Calculations on the (110) surface of Al2SSe2 (space group Imm2) (10.8 Å film) with rMS-RPBEl yield a conduction band minimum below the vacuum level of 3.73 eV.